DFT results

clean (110) face of GeO2 in the tetragonal rutile structure, etch step *Ge + *OH + HCl(g) → *Ge-Cl + H2O(g) (HCl turning OH into H2O; once the site has reacted with 1 HCl), supercell cross-section 1.07 nm² | r2SCAN+rVV10 (remark: not checked against measurements; sensitive to the slab's thickness) | ΔE‡ relative to the adsorbed reactants: 0.09 eV | ETS (relative to separated reactants): -0.50 eV | reverse activation energy relative to the adsorbed products: 0.16 eV
the reaction MoCl5* → MoCl4* + Cl* on Mo(321) precovered with 16.2 B per nm², 1.11 nm² cell | harmonic transition-state theory on r2SCAN+rVV10//rev-vdW-DF2 (remark: the same calculation in rev-vdW-DF2 missed its lab check on clean surfaces' barriers; it may split as it lands; the search may have missed a lower arrangement of the layer; may be too fast, as any rise to the separated fragments isn't counted) | log10 k_fwd (s⁻¹) at 200 °C: 10.7 | log10 k_fwd (s⁻¹) at 300 °C: 11.1 | log10 k_fwd (s⁻¹) at 400 °C: 11.3
amorphous Si3N4 with 4.3 NH2 and 4.3 NH per nm², etch step (*N)3Si(OH) + H2O(g) → (*N)2Si(OH)2 + *NH (H2O breaking the Si-N back bond, with a neighbouring group of the surface as the proton's relay), at the Si that starts bonded to O at 1.65, N at 1.73, N at 1.78 and N at 1.79 Å, whose 1.73 Å bond breaks, 1.16 nm² cell | r2SCAN+rVV10 (remark: its edge-sharing tetrahedra may be unusually reactive; one patch of a glass that a learned potential made; one site of one small amorphous model; the surface is metastable, as it has a lower form) | length of the new silicon–oxygen bond in the reaction product: 1.68 Å | shorter of the two new N-H bond lengths in the product: 1.01 Å | length of the new N-H bond in the product, longer of two: 1.02 Å
am-In2O3, In atom (neighbours O at 2.10, 2.11, 2.14, 2.16 and 2.25 Å; nearest metal In at 3.23 Å; 2.61 Å from the defect) at interstitial H (charge +1; as a hydroxyl; nearest metals In at 2.6 Å, In at 2.7 Å, In at 2.7 Å, In at 2.9 Å and In at 2.9 Å) | HSE06 ΔSCF on r2SCAN geometries (remark: not checked against measurements; a learned potential made the glass; without the cell's charged background, about 0.2 eV higher per unit of positive charge) | ΔBE(In 3d) relative to the In mean in the defect-free film: 0.30 eV
amorphous indium-gallium oxide (1:2 In:Ga), Ga atom (bonded to 4 O; 3.23 Å from the defect) at interstitial H (charge -1; as H on metal; nearest metals Ga at 1.6 Å, Ga at 2.2 Å, Ga at 2.6 Å, In at 2.8 Å and Ga at 3.1 Å) | HSE06 on r2SCAN geometries (remark: such values missed their lab check; a learned potential made the glass; usually not the lowest form at this charge) | ⁷¹Ga quadrupolar coupling constant C_Q: 25.4 MHz
trisilylamine adsorbed on a free monolayer of WSe2, molecular adsorption, coverage 0.66 nm⁻² | ωB97M-V//r2SCAN+rVV10 (remark: not checked against measurements) | binding energy to the surface (negative if bound): -0.60 eV
amorphous indium-zinc oxide (5:1 In:Zn), O atom (neighbours In at 2.17 Å (which has 4 O), In at 2.18 Å (5 O), In at 2.19 Å (6 O), In at 2.33 Å (6 O); 3.61 Å from the defect) at an O vacancy holding two H (charge 0; as two H on metals; the missing O was bonded to 2 In and 1 Zn; nearest metals Zn at 1.9 Å, In at 2.2 Å, In at 2.4 Å, Zn at 3.2 Å and In at 3.4 Å) | HSE06 on r2SCAN geometries (remark: such values missed their lab check; a learned potential made the glass; the structure isn't a minimum in HSE06) | ¹⁷O C_Q: 2.42 MHz | quadrupole asymmetry parameter η: 0.64
AlH2I(ads) → AlHI(ads) + H(ads) on Al-terminated Ni2Al3(10-11) | rev-vdW-DF2 (remark: this method puts whole depositions too far uphill) | ΔEr (each adsorbed species calculated separately): 0.10 eV
regular Zr-O bond near the interface of monoclinic ZrO2(001) on amorphous SiO2, 0.3 Å into the monoclinic ZrO2 from interface 1, total charge 0, reaction: Zr-O + H2 → Zr-H + H-O | r2SCAN (remark: one path at one site in one model; not checked against measurements) | energy change from the isolated neutral site and gaseous H2 to the initial state: 0.00 eV | transition-state energy relative to the isolated neutral site and gas-phase H2: 1.66 eV | relative energy of the final state (zero: separated neutral site and H2 gas molecule): 1.14 eV
Si adatom on the MoSi2(112) surface terminated by Si atoms (bulk space group C11b), terminating atoms displaced, lowest energy found at the periodicity of the truncated bulk | r2SCAN (remark: not checked against measurements; may depend on the cell's size; this form of the face wouldn't be stable in equilibrium) | Vineyard hopping prefactor ν across [11-1]: 11 THz | magnitude of the imaginary phonon frequency at the diffusion saddle point, across [11-1]: 1.0 THz
TaN (P-62m), point defect Co_Ta, lowest-energy inequivalent site, rich limits bounded by the elemental phases or spontaneous vacancy formation, competing compounds not considered | PBEsol on r2SCAN geometries (remark: not checked against measurements; may not be converged with the cell's size) | heat of solution of bulk cobalt at the Ta-rich limit: 3.14 eV | heat of solution of bulk cobalt at the N-rich limit: 0.46 eV
amorphous phase of In-Ga-Zn-O with 3:1:1 cation stoichiometry, In atom (bonded to 5 O; 3.10 Å from the defect) at an O vacancy (charge +2; the missing O was bonded to 2 In, 1 Ga and 1 Zn; nearest metals Zn at 2.3 Å, In at 2.5 Å, In at 2.7 Å, Ga at 2.9 Å and In at 3.1 Å) | LAK on r2SCAN geometries (remark: such values missed their lab check, which had only other elements; a learned potential made the glass) | indium-115 quadrupolar coupling C_Q: 236 MHz
the reaction Me-amd* → CH3NC(CH3)NCH2* + H* on Ru(10-15) precovered with 3.0 O per nm², 1.35 nm² cell, Me-amd: N,N'-dimethylacetamidinate | rev-vdW-DF2 (remark: this method missed its lab check on clean surfaces' barriers) | intrinsic activation energy of the surface step, from the adsorbed reactant: 0.56 eV | activation energy of the reverse reaction from the separately adsorbed products: 0.67 eV | transition-state energy relative to that on the clean surface, both referenced to the gas phase: 0.25 eV
BN (F-43m), C on B's site next to O on N's site, charge -1, spin 1/2, about Cs symmetry, nucleus: O with 3 B at 1.46 to 1.52 Å, part of the defect, 2.1 Å from the atom with the most spin | HSE06 | l = 1 component of the spin population in the atom's PAW sphere: 0.043 electrons
amorphous In-Ga oxide (In:Ga = 1:5), O atom (bonded to 3 Ga at 1.87 to 1.96 Å), defect-free, quenched sample 7 | HSE06 on r2SCAN geometries (remark: such values missed their lab check; a learned potential made the glass; the sign means little, as η is near 1) | ¹⁷O C_Q: 4.59 MHz
YAG (Y3Al5O12) (Ia-3d), point defect Cr_i | DD-RSH-CAM (remark: a lower state may be missing; less sure for a partly filled d or f shell; a charge may not be stable; an unsure finite-size correction; the carriers may be the host's own; the host's gap may be too wide; this method missed its lab check) | charge-state transition level (+5/+4) referenced to the VBM: 0.14 eV | charge-state transition level (+5/+4) under the CBM: 7.94 eV
amorphous gallium-zinc oxide (1:1 Ga:Zn), O atom (bonded to 2 Ga and 1 Zn; 2.88 Å from the defect) at an O vacancy holding two H (charge +2; as one H on metal and a hydroxyl; the missing O was bonded to 2 Ga and 1 Zn; nearest metals Ga at 1.8 Å, Zn at 2.2 Å, Ga at 2.9 Å, Zn at 3.1 Å and Ga at 3.2 Å) | r2SCAN (remark: such values missed their lab check; a learned potential made the glass) | ¹⁷O C_Q: 5.88 MHz | quadrupole asymmetry parameter η: 0.18
CO adsorbed on Al/Ni-terminated NiAl(110) precovered with 12.8 Al per nm², 0.94 nm² cell | optB88-vdW//rev-vdW-DF2 (remark: the same calculation in rev-vdW-DF2 missed its lab check on clean surfaces; the surface itself rearranges) | ΔE_ads (negative for stable adsorption): -0.81 eV | coverage-induced change in adsorption energy from the clean surface (positive if weaker): 0.42 eV
B1 PbSe, point defect I_Se | DD-RSH-CAM + a hydrogenic model with r2SCAN's band mass (remark: spin-orbit coupling matters here, and is left out; this method missed its lab check) | charge-state transition level (+1/0) referenced to the VBM: 0.54 eV | charge-state transition level (+1/0) under the CBM: 0.00 eV
surface reaction SiH4_ad → SiH3_ad + H_ad on Si-terminated TaSi2(10-12) in the presence of 6.5 coadsorbed I per nm², cell cross-section 1.53 nm^2 | rev-vdW-DF2 (remark: this method missed its lab check on clean surfaces' barriers; the surface itself rearranges; the layer rearranges into a higher form than its reference, and a lower one may exist; an adsorbed state may be short-lived; the barrier may be far too high, as the path may not begin at the reactant's lowest pose; the search may have missed a lower arrangement of the layer; getting through the layer probably has a higher barrier) | activation energy of the reverse reaction from the separately adsorbed products: 0.40 eV
RuSi (Pm-3m), vacancy-mediated migration of osmium, Ru-site substitutional–vacancy pair, vacancy also on the Ru site | r2SCAN (remark: not checked against measurements; sensitive to the numerical settings; activation energies built on it missed their lab check) | barrier to long-range 3D migration: 4.79 eV | peak energy of the highest impurity–vacancy exchange step, measured from the most strongly bound impurity–vacancy pair: 4.79 eV
solid Rh2(C11H19N2)4 (C11H19N2 has SMILES CC(C)(C)c1cc(C(C)(C)C)[n-]n1), molecular crystal, space group C2/c, Z = 2 in the primitive cell | r2SCAN-D4//rev-vdW-DF2 (remark: the same calculation in rev-vdW-DF2 missed its lab check on differences between like compounds; melting and decomposition are ignored; this method overstates metal-organics' vapor pressures, on average over tenfold) | base-10 logarithm of the vapor pressure in Pa at 25 °C: -8.9 | base-10 logarithm of the vapor pressure in Pa at 275 °C: 3.3 | base-10 logarithm of the vapor pressure in Pa at 325 °C: 4.5 | base-10 logarithm of the vapor pressure in Pa at 375 °C: 5.5 | sublimation temperature at 1 Torr vapor pressure: 506 K
TiN (Fm-3m), (335) face, unreconstructed Ti-ended (111) vicinal, 2nd-lowest-energy edge termination (PBEsol, midway μ), minimum coordination 3 on Ti, off-stoichiometry of +0.33 N per step period relative to bulk and terraces | r2SCAN+rVV10 on rescaled PBEsol geometries (remark: not checked against measurements; run without spin, though a magnetic state lies lower) | electron work function: 4.24 eV [measured: TiN (Fm-3m): work function 3.9 eV (device electrode)]
SiO2 (amorphous, 4.1 surface F per nm²), C atom (bonded to 3 H and C; one of 8 alike) of intact adsorbed Hf(NEt2)4, adsorbed at an areal density of 0.69/nm² | r2SCAN ΔSCF on r2SCAN+rVV10 geometries (remark: not checked against measurements; one small patch, and a learned potential made the glass; the surface is metastable, as it has a lower form) | core-level C 1s binding-energy shift (relative to C bonded to 3 H and C in gaseous Hf(NEt2)4): 0.41 eV | initial-state part of the C 1s shift (relative to C bonded to 3 H and C in gaseous Hf(NEt2)4): 0.97 eV | final-state (screening) part of the C 1s shift (relative to C bonded to 3 H and C in gaseous Hf(NEt2)4): -0.56 eV